DFT results

Formula & Space group & Case & Theory & Result \\
\hline
(100)-oriented Zn$_4$CdS$_4$Se surface & I$\bar{4}$m2 & 3.9 Å film & hybrid DFT (HSE06) & mean distance to the nearest neighbour 2.294 Å; shortest distance between two atoms 2.253 Å \\
(100)-oriented SnTmMg surface & I4/mmm & 4.4 Å film & DFT (PBEsol) & mean distance to the nearest neighbour 2.980 Å; distance between the film's outermost nuclei 2.250 Å; shortest distance between two atoms 2.939 Å \\